DFT results

* amorphous InGaZnO4 of low density (4.75 g/cm³), O atom (of those within 4 Å) whose 1s level changes most at an O vacancy holding one H (charge +1): LAK ΔSCF on r2SCAN geometries (remark: not checked against measurements; a learned potential made the glass; some sites include a lasting rearrangement of the glass) scatter (1σ) of the core-level O 1s binding-energy shift (over 24 sites) 0.36 eV
* amorphous indium-zinc oxide (1:3 In:Zn), hydroxyl's O at interstitial H (charge +1): r2SCAN ΔSCF (remark: a learned potential made the glass; some sites include a lasting rearrangement of the glass) scatter (1σ) of the core-level O 1s binding-energy shift (over 31 sites) 0.42 eV
* amorphous In-Ga-Zn-O (In:Ga:Zn = 1:3:2), O atom (of those within 4 Å) whose 1s level changes most at an O vacancy holding one H (charge +1): LAK ΔSCF on r2SCAN geometries (remark: not checked against measurements; a learned potential made the glass; some sites include a lasting rearrangement of the glass) scatter (1σ) of the core-level O 1s binding-energy shift (over 24 sites) 0.51 eV